optB88-vdW predicts that a 2D sheet of PtS$_2$ (platinum disulfide) (P$\bar{3}$m1, trigonal) (2L) has an electron affinity χ of 4.76 eV.

RPBE predicts that NiPtGeSi (Pmn2$_1$, orthorhombic) (remark: doubtful: it includes the strain energy of another functional's geometry) has a formation enthalpy of -0.36 eV atom⁻¹.

DFT (PBEsol) gives BCT-zinc oxide(100) surface (film thickness 5.5 Å) a VBM depth below vacuum of 5.45 eV. Measurements on ZnO (P63mc) find an ionisation energy of 7.7 eV (hole-blocking layer, quoted as HOMO level).

PBE+D3(BJ) predicts that the (11-20) surface of SrMg2N2 (P-3m1) (3.6 Å film) has an electron affinity χ of 1.87 eV.

DFT (PBEsol) gives a neutral Ni-on-Pd antisite in PdNiP (P31m) (27-atom cell) a mean radial shift ⟨Δr⟩ of the defect's first neighbours (negative if inward) of -0.055 Å and a maximum host-atom displacement of 0.107 Å.

DFT (PBE) gives cubic double perovskite BYNO(110) surface (film thickness 9.0 Å) a γ$_{surf}$ of 1.19 J m-2.

PBE0@PBE gives a (100) slab of Li$_2$CN$_2$ (lithium cyanamide) (I4/mmm, tetragonal) (film thickness 3.7 Å) a computed E$_g$^dir of 5.298 eV.

HSE06 hybrid DFT predicts that zinc-blende indium antimonide(110) surface (film thickness 9.4 Å) has a VBM depth below vacuum of 4.94 eV. When it is measured, the ionisation energy is 4.77 eV (single crystal, (110) face, photoelectric threshold).